Computed values

According to rev-vdW-DF2, a 3-atom cobalt nucleus on the surface of monolayer WSe2 (most stable configuration found, no reaction with the surface) (remark: the same calculation in r2SCAN+rVV10 missed its lab check; rests on an intact structure that is metastable against reacting with the surface) has an Eb = [n E_adatom/slab − E_cluster/slab − (n − 1) E_slab]/n of 0.53 eV, an E/atom above the bulk metal of 2.56 eV and a binding energy per atom relative to free atoms (positive = bound) of 2.61 eV.
According to HSE06+D3(BJ)//r²SCAN+rVV10, a cluster of 4 Ta atoms on Si(111) with each top Si atom bonded to one CH3 (most stable configuration found, no reaction with the surface) (remark: the same calculation in r2SCAN+rVV10 missed its lab check; may include a change of the surface itself; rests on an intact structure that is metastable against reacting with the surface) has an Eb = [n E_adatom/slab − E_cluster/slab − (n − 1) E_slab]/n of 3.57 eV.
According to PBEsol, a 4-atom Ru cluster on bare θ-TaN(0001), ending in Ta (lowest form found, unreacted with the surface) (remark: the same calculation in r2SCAN+rVV10 missed its lab check; a larger cell may hold a lower, longer shape) has an Eb = [n E_adatom/slab − E_cluster/slab − (n − 1) E_slab]/n of -0.22 eV, a binding energy of one atom to the rest of the adsorbed cluster, relative to an isolated adatom (positive if bound) of -0.36 eV, an E/atom above the bulk metal of 0.07 eV, a binding energy per atom relative to free atoms (positive = bound) of 7.70 eV and a fragmentation energy, N → 2 + 2 atoms, both fragments adsorbed of -0.24 eV.
At the PBEsol level, W_2 cluster on the clean α-Al2O3(0001) surface (most stable configuration found, no reaction with the surface) (remark: the same calculation in r2SCAN+rVV10 missed its lab check) shows an Eb = [n E_adatom/slab − E_cluster/slab − (n − 1) E_slab]/n of 1.85 eV, a binding energy of one atom to the rest of the adsorbed cluster, relative to an isolated adatom (positive if bound) of 3.69 eV, an E/atom above the bulk metal of 4.75 eV and a binding energy per atom relative to free atoms (positive = bound) of 4.39 eV.
According to PBEsol, a cluster of 2 Pt atoms on TiN(111) where the next N layer is replaced in full by F (lowest-energy isomer located, incl. any surface reaction) (remark: the same calculation in r2SCAN+rVV10 missed its lab check; may include a change of the surface itself; it reacts with the surface, and a lower structure may well be missing; an idealized termination) has an Eb = [n E_adatom/slab − E_cluster/slab − (n − 1) E_slab]/n of 0.74 eV and an E/atom above the bulk metal of 1.91 eV.
At the rev-vdW-DF2 level, Ni_2 on the α-cristobalite SiO2(101) surface, surface F concentration 4.9 nm⁻² (most stable configuration found, no reaction with the surface) (remark: the same calculation in r2SCAN+rVV10 missed its lab check; an atom lies within the surface; includes the cost of raising sunken adatoms to the surface; rests on an intact structure that is metastable against reacting with the surface; the flat form isn't level) shows an Eb = [n E_adatom/slab − E_cluster/slab − (n − 1) E_slab]/n of 0.46 eV and a binding energy of one atom to the rest of the adsorbed cluster, relative to an isolated adatom (positive if bound) of 0.92 eV.
At the PBEsol level, the TaC(100)-supported Ta_4 cluster (bare support) (most stable configuration found, no reaction with the surface) (remark: the same calculation in r2SCAN+rVV10 missed its lab check) shows an Eb = [n E_adatom/slab − E_cluster/slab − (n − 1) E_slab]/n of 1.88 eV, an E/atom above the bulk metal of 1.27 eV, a binding energy per atom relative to free atoms (positive = bound) of 7.66 eV and a fragmentation energy, N → 2 + 2 atoms, both fragments adsorbed of 3.17 eV.
At the HSE06+D3(BJ)//r²SCAN+rVV10 level, a 6-atom In cluster on bare monoclinic HfO2(-111) (lowest form found, unreacted with the surface) (remark: the same calculation in r2SCAN+rVV10 missed its lab check; a larger cell may hold a lower, longer shape; the program warned about an electronic state; the flat form isn't level) shows an Eb = [n E_adatom/slab − E_cluster/slab − (n − 1) E_slab]/n of 0.69 eV, a binding energy per atom relative to free atoms (positive = bound) of 2.13 eV and a fragmentation energy, N → 4 + 2 atoms, both fragments adsorbed of 1.36 eV.
According to r²SCAN+rVV10, 3-atom Fe cluster on the Ru(0001) surface (most stable configuration found, no reaction with the surface) (remark: this method missed its lab check; its magnetic state differs between methods) has an Eb = [n E_adatom/slab − E_cluster/slab − (n − 1) E_slab]/n of 0.11 eV, a binding energy of one atom to the rest of the adsorbed cluster, relative to an isolated adatom (positive if bound) of 0.27 eV, an E/atom above the bulk metal of 0.41 eV and a binding energy per atom relative to free atoms (positive = bound) of 4.48 eV.
According to r²SCAN+rVV10, a 4-atom Co cluster on Mo(110) (lowest form found, unreacted with the surface) (remark: this method missed its lab check) has an Eb = [n E_adatom/slab − E_cluster/slab − (n − 1) E_slab]/n of 0.28 eV, a binding energy of one atom to the rest of the adsorbed cluster, relative to an isolated adatom (positive if bound) of 0.54 eV, a binding energy per atom relative to free atoms (positive = bound) of 4.51 eV and a fragmentation energy, N → 2 + 2 atoms, both fragments adsorbed of 0.58 eV.
According to rev-vdW-DF2, a 4-atom manganese nucleus on the surface of monolayer WS2 (most stable configuration found, no reaction with the surface) (remark: the same calculation in r2SCAN+rVV10 missed its lab check) has an Eb = [n E_adatom/slab − E_cluster/slab − (n − 1) E_slab]/n of 1.06 eV, a binding energy of one atom to the rest of the adsorbed cluster, relative to an isolated adatom (positive if bound) of 1.43 eV and a binding energy per atom relative to free atoms (positive = bound) of 1.69 eV.
According to r²SCAN+rVV10, a 4-atom Sb cluster on bare GaN(10-10) (lowest form found, unreacted with the surface) (remark: this method missed its lab check) has an Eb = [n E_adatom/slab − E_cluster/slab − (n − 1) E_slab]/n of 0.94 eV, a binding energy of one atom to the rest of the adsorbed cluster, relative to an isolated adatom (positive if bound) of 1.81 eV, a binding energy per atom relative to free atoms (positive = bound) of 3.31 eV and a fragmentation energy, N → 2 + 2 atoms, both fragments adsorbed of 0.85 eV.